Calculated properties

GGA-PBEsol predicts that monoclinic TaLuLaAsO8 (Cm, no. 8) has a density ρ of 7.796 g/cc, an avg. NN distance rNN of 1.941 Å, an a-axis lattice constant of 14.57 Å, a lattice parameter b of 3.848 Å, a c of 5.303 Å and a conventional unit cell angle β of 91.63 degrees.

r²SCAN gives tetragonal HgZn3Na4As4 (I-42m, no. 121) a density ρ of 5.178 g/cc, an avg. NN distance rNN of 2.738 Å, an a-axis lattice constant of 5.961 Å, a c of 14.23 Å, an average nearest-neighbor distance around Zn (CN = 4) of 2.610 Å and an average nearest-neighbor distance around Hg (CN = 4) of 2.743 Å.

GGA-PBEsol predicts that monoclinic InMgBa2SiGe (Cm, no. 8) has a density ρ of 4.758 g/cc, an avg. NN distance rNN of 2.944 Å, an a-axis lattice constant of 9.160 Å, a lattice parameter b of 9.885 Å, a c of 9.159 Å and a conventional unit cell angle β of 120.0 degrees.

GGA-PBEsol gives cubic NiCu3 (Pm-3m, no. 221) a density ρ of 9.385 g/cc, an avg. NN distance rNN of 2.498 Å, an average nearest-neighbor distance around Cu (CN = 12) of 2.498 Å and an average nearest-neighbor distance around Ni (CN = 12) of 2.498 Å.

LDA gives monoclinic Al2Ga3As2P3 (Cm, no. 8) a density ρ of 4.048 g/cc, an avg. NN distance rNN of 2.360 Å, an a-axis lattice constant of 12.89 Å, a lattice parameter b of 3.886 Å, a c of 9.521 Å and a conventional unit cell angle β of 119.5 degrees.

GGA-PBEsol predicts that rhombohedral Mo2LiNaO6 (R32, no. 155) has a density ρ of 4.836 g/cc, an avg. NN distance rNN of 2.003 Å, an a-axis lattice constant of 5.325 Å, a c of 13.33 Å, an average nearest-neighbor distance around Na (CN = 12) of 2.699 Å and an average nearest-neighbor distance around Li (CN = 12) of 2.693 Å.

GGA-PBEsol predicts that BaSrSbVO6 (Pm) has a density ρ of 4.985 g/cc, an avg. NN distance rNN of 1.988 Å, an a-axis lattice constant of 3.917 Å, a lattice parameter b of 6.191 Å, a c of 7.045 Å and a conventional unit cell angle β of 105.7 degrees.

GGA-PBEsol gives rhombohedral Nb3TaLi4O12 (R3, no. 146) a density ρ of 5.369 g/cc, an avg. NN distance rNN of 1.924 Å, an a-axis lattice constant of 5.135 Å, a c of 27.61 Å, an average nearest-neighbor distance around Nb (CN = 6) of 1.994 Å and an average nearest-neighbor distance around Ta (CN = 6) of 1.997 Å.

GGA-PBEsol gives trigonal SiGeC2 (P31m, no. 157) a density ρ of 4.497 g/cc, an avg. NN distance rNN of 1.770 Å, an a-axis lattice constant of 5.420 Å, a c of 5.431 Å, an average nearest-neighbor distance around Ge (CN = 3) of 1.998 Å and an average nearest-neighbor distance around Si (CN = 3) of 1.890 Å.

GGA-PBE predicts that monoclinic Al6As5P (Cm, no. 8) has a density ρ of 3.410 g/cc, an avg. NN distance rNN of 2.441 Å, an a-axis lattice constant of 6.969 Å, a lattice parameter b of 12.07 Å, a c of 6.968 Å and a conventional unit cell angle β of 109.5 degrees.

GGA-PBEsol predicts that tetragonal LaGe2TaO8 (I-4m2, no. 119) has a density ρ of 6.445 g/cc, an avg. NN distance rNN of 1.855 Å, an a-axis lattice constant of 6.994 Å and a c of 6.249 Å.

GGA-PBEsol gives tetragonal B2SbAs (P-4m2, no. 115) a density ρ of 5.775 g/cc, an avg. NN distance rNN of 2.141 Å, an average nearest-neighbor distance around Sb (CN = 4) of 2.228 Å and an average nearest-neighbor distance around As (CN = 4) of 2.112 Å.